K2ZnGe2O6 [C2221]; DFT-r2SCAN; ΔEf: -1.91 eV atom⁻¹